compound  case  method  remark  barrier to diffuse 10 Å from its lowest-energy site [eV]
an extra Sr atom in organosilicate glass (SiCOH) with two methyl groups to three Si  charge +2, mean over cells  HSE06 on r2SCAN geometries  not checked against measurements; the glass is a bond-switching model  1.58
interstitially incorporated Cu in amorphous Y2Si2O7  charge +1, mean over cells  DD-PBE0 on r2SCAN geometries  not checked against measurements; a learned potential made the glass  1.56
interstitially incorporated Mo in amorphous SiO2  charge +1, mean over cells  HSE06 on r2SCAN geometries  the same calculation in r2SCAN missed its lab check; a learned potential made the glass  1.09
interstitial Zn atom in phosphosilicate glass with P/Si ratio 1/8  charge 0, mean over cells  DD-PBE0 on r2SCAN geometries  not checked against measurements; the glass is a bond-switching model; charge or spin leaves the guest in some cells; an electronic state is unsure  2.34
an extra Ca atom in amorphous Ta2O5  charge +2, mean over cells  DFT-r2SCAN  not checked against measurements; a learned potential made the glass  2.58
interstitially incorporated Cu in amorphous GeO2  charge +1, mean over cells  r2SCAN+rVV10 on r2SCAN geometries  not checked against measurements; a learned potential made the glass  0.77
interstitially incorporated Bi in amorphous SiO2  charge 0, mean over cells  r2SCAN+rVV10 on r2SCAN geometries  not checked against measurements; a learned potential made the glass; charge or spin leaves the guest in some cells  2.13
interstitially incorporated Cu in amorphous Si2N2O  charge +1, mean over cells  PBEsol on r2SCAN geometries  not checked against measurements; a learned potential made the glass; the guest binds to a flaw of the glass in some cells  1.80
one Mo atom inserted into a silicon-rich a-SiN:H network containing 13% hydrogen  charge +1, mean over cells  PBEsol on r2SCAN geometries  not checked against measurements; the glass is a bond-switching model; an electronic state is unsure  3.40
interstitially incorporated Al in amorphous Y2Si2O7  charge +1, mean over cells  PBEsol on r2SCAN geometries  not checked against measurements; a learned potential made the glass; a lower path may be missing; charge or spin leaves the guest in some cells; an electronic state is unsure  3.97
interstitially incorporated Mg in amorphous SiO2  charge +2, mean over cells  r2SCAN+rVV10 on r2SCAN geometries  not checked against measurements; a learned potential made the glass  1.30
single Ba impurity in carbon-doped silicon oxide (SiCOH) with 25% CH2 bridging  charge +2, mean over cells  PBEsol on r2SCAN geometries  not checked against measurements; the glass is a bond-switching model  1.54
interstitially incorporated Mo in amorphous GeO2  charge +1, mean over cells  DFT-r2SCAN  not checked against measurements; a learned potential made the glass; charge or spin leaves the guest in some cells; a lower path may be missing  4.88
an extra La atom in phosphosilicate glass with one P to eight Si  charge +1, mean over cells  HSE06 on r2SCAN geometries  not checked against measurements; the glass is a bond-switching model; a lower path may be missing; a saddle is unconfirmed  2.86
interstitially incorporated Sb in amorphous Al2O3  charge +1, mean over cells  DD-PBE0 on r2SCAN geometries  not checked against measurements; a learned potential made the glass; a lower path may be missing  4.57
interstitial Mo atom in phosphosilicate glass with P/Si ratio 1/8  charge +1, mean over cells  DD-PBE0 on r2SCAN geometries  not checked against measurements; the glass is a bond-switching model; an electronic state is unsure; a lower path may be missing  1.92